SevenNet-0 (machine-learned potential) run on Cu2Sc2Ba3O5S2 (space group I4/mmm) finished: enthalpy of formation = -2.40 eV/atom